Computed values

Mo (Im-3m, no. 229), random substitution of molybdenum by sulfur, N_defects/N_sites = 12.0/100, static ions, directional average / LDA + Kubo-Greenwood on PBEsol geometries / residual electrical resistivity 81.9 μΩ·cm / ρ_res/c (c = defect concentration) 6.8 μΩ cm per % of sites
Ta (Im-3m, no. 229), random substitution of tantalum by ruthenium, N_defects/N_sites = 12.0/100, static ions, directional average / r2SCAN + Kubo-Greenwood on PBEsol geometries / residual electrical resistivity 20.1 μΩ·cm / ρ_res/c (c = defect concentration) 1.7 μΩ cm per % of sites